1. cubic Ag₂O, (111) slab, 10.9 Å film: PBEsol surface formation energy 0.59 J/m^2
2. TiSi [#65], (010) slab, 12.4 Å film: PBE E_vac − E_F 3.58 eV
3. Mg₃Zn₂O₅ [#139]: B3LYP calculated electronic band gap 4.47 eV
4. In₂Ga₉GeAs₁₂ [#156], far pair: MACE-MPA-0 (machine-learned potential) energy change ΔE on forming the pair from isolated defects -0.074 eV
5. BiSbSTe2 [R3m], sheet, 1 layer: HSE03 (remark: doubtful) EA 4.78 eV
6. NaBa₆Sc [#187], neutral antisite scandium on the barium sublattice (site 2 of 2), 24-atom cell: PBE density of states within about 0.4 eV of the Fermi energy 1.918 states/eV per atom
7. CsRbGeF₆ [#216], neutral antisite cesium on the rubidium sublattice, 36-atom cell, from the pure elements: PBE formation enthalpy -0.09 eV
8. Mg2Zn3O5 [I-4m2], neutral Zn vacancy (site 1 of 2), 50-atom cell: PBEsol net μ_spin per cell 1.967 μ_B, largest atomic spin magnetic moment 0.224 μ_B
9. Mg2Sn [P-62m], (10-10) surface, 9.7 Å film: AM05 calculated electronic band gap 0.00 eV [observed: bulk Mg2Sn (Fm-3m): band gap = 0.36 eV]
10. BiInSe3, sheet: PBE (remark: doubtful) VBM depth below vacuum 5.71 eV
11. TiP [P63/mmc]: PBEsol density of states within about 0.4 eV of the Fermi energy 0.402 states/eV per atom
12. GeSiO₄ [#20], (110) slab, 5.0 Å film: PW91 (remark: doubtful: it includes the strain energy of another functional's geometry) surface formation energy 0.61 J/m^2
13. Sb₂SeTe₂ [#6]: PET-OMat-S (machine-learned potential) Voigt–Reuss–Hill shear modulus 7.41 GPa, Hill-averaged Young's modulus 18.72 GPa, Poisson's ratio (Voigt–Reuss–Hill average) 0.263, speed of sound (longitudinal, polycrystalline) 2.007 km s⁻¹, transverse elastic wave velocity in the polycrystal 1.139 km s⁻¹, Debye temperature from elastic wave velocities 116.9 K
14. CaPbI₄ [#10]: PBEsol+D3(BJ) calculated electronic band gap 2.79 eV
15. TiTaC2 [R-3m]: PBE density of states within about 0.4 eV of the Fermi energy 0.290 states/eV per atom
16. ZrSn3S8 [C2/m], sheet, 2 layers: PBE0@PBE EA 5.13 eV
17. Zn₂Al₃ [#71], (010) slab, 14.2 Å film: PBEsol density of states within about 0.2 eV of the Fermi energy 0.347 states/eV per atom
18. ZnCdNi₄O₈ [#216]: SevenNet-0 (machine-learned potential) volume 11.0 Å³/atom
19. TiCoNiAl [#99], tungsten on the titanium site, 25% W: PW91 density of states within about 0.4 eV of the Fermi energy 0.806 states/eV per atom
20. LaPd₂Zn [#194]: PBE (remark: doubtful: it includes the strain energy of another functional's geometry) formation enthalpy -0.72 eV per atom
21. TiCuAl₂ [#31]: LDA volume 14.0 Å³/atom
22. normal spinel Mg₂SnO₄: SevenNet-l3i5 (machine-learned potential) volume 11.6 Å³/atom
23. Na₃AsS₄ [#114], (001) slab, 7.2 Å film: HSE06@PBE VBM depth below vacuum 6.99 eV
24. SnSi₅C₆ [#156], neutral native carbon interstitial, 36-atom cell: PBE net μ_spin per cell 2 μ_B, largest atomic spin magnetic moment 0.232 μ_B
25. Pd2TeS3 [P21], (001) surface, 18.6 Å film: optB88-vdW (remark: doubtful: it includes the strain energy of another functional's geometry) surface formation energy 0.02 J/m^2
26. AgS [C2/c], (010) surface, 4.2 Å film: PBEsol average nearest-neighbor distance ⟨d_NN⟩ 2.461 Å, extent of the slab's atomic coordinates along the surface normal 2.615 Å, minimum interatomic distance 2.443 Å
27. ZnSnAsSb [#160]: PET-MAD-S 1.6 (machine-learned potential) lowest q = 0 optical phonon frequency ν_opt (minus sign if imaginary) 42.23 cm-1
28. WO₃ [#221]: PBEsol incompressibility 247 GPa [observed: WO3 (P21/c): bulk modulus = 27 GPa]
29. wakefieldite (YVO₄), (100) slab, 10.7 Å film: optB86b-vdW EA 4.69 eV
30. NbSi₂ [#153], neutral silicon vacancy, 27-atom cell: PBEsol (remark: doubtful: the average over energy may be far from the value at the Fermi level itself, and can even change the other way) density of states within about 0.4 eV of the Fermi energy 0.356 states/eV per atom
31. Hf₃ZrN₄Cl₄ [#8], two-dimensional (2D) nanosheet, 2 layers: PBE+D3(BJ) calculated lowest direct band-gap energy E_dir 2.405 eV
32. CoNi₂Si₆ [#71], (100) slab, 3.8 Å film: PBEsol surface formation energy 1.67 J/m^2